DFT results

compound  space group  case  functional  electron affinity [eV]
wurtzite BP (10-10)  P63mc  11.1 Å film  HSE06@PBE  4.10